crystal	space group	system	functional	calculated band gap [eV]
Sr2PI	P-3m1	on the lattice of Ba2PI	HSE03	1.94